Simulation summary

Within r²SCAN+U+rVV10, TiPuCl6 (C2/m) is found to have a saturation magnetic polarisation Js of 0.33 T. Within r2SCAN, NbSrF6 (R-3m) is found to have a saturation magnetic polarisation Js of 0.069 T. USr2K3S6 (C2/m) was studied in r²SCAN+rVV10, where its saturation magnetic polarisation Js equals 0.035 T. Ru2CoHf3 (P4/mmm) was studied in r2SCAN, where its saturation magnetic polarisation Js equals 0.13 T and its P(EF) equals 54 %. CuNbTi (P21/m) was studied in r2SCAN, where its saturation magnetic polarisation Js equals 0.12 T and its P(EF) equals 12 %. TaCe2S6 (P21/c) was studied in r2SCAN, where its saturation magnetic polarisation Js equals 0.058 T and its P(EF) equals 100 %. Within r2SCAN, Ni6GeTe2 (I4mm) is found to have a saturation magnetic polarisation Js of 0.023 T and a P(EF) of 6 %. Within r²SCAN+U, SnCrAlO6 (P42nm) is found to have a saturation magnetic polarisation Js of 0.13 T and a P(EF) of 100 %. U3CdCs2S8 (R3m) was studied in r²SCAN+rVV10, where its saturation magnetic polarisation Js equals 0.15 T. FrAmSe2 (R-3m) was studied in r²SCAN+rVV10, where its saturation magnetic polarisation Js equals 0.51 T and its P(EF) equals 100 %. Cu2NaK2Cl6 (C2/m) was studied in r²SCAN+rVV10, where its saturation magnetic polarisation Js equals 0.041 T and its P(EF) equals -100 %. MoCr2MnO8 (Cmmm) was studied in r²SCAN+U, where its saturation magnetic polarisation Js equals 0.87 T and its P(EF) equals 100 %. Within r2SCAN, Co6ZnP4 (P-6m2) is found to have a saturation magnetic polarisation Js of 0.18 T and a P(EF) of 16 %. Sr2PaCl8 (C2/m) was studied in r²SCAN+rVV10, where its saturation magnetic polarisation Js equals 0.036 T. Ta4MnS10 (R3m) was studied in r²SCAN+rVV10, where its saturation magnetic polarisation Js equals 0.083 T and its P(EF) equals -40 %. SnFe5 (C2/m) was studied in r2SCAN, where its saturation magnetic polarisation Js equals 1.92 T and its P(EF) equals -28 %.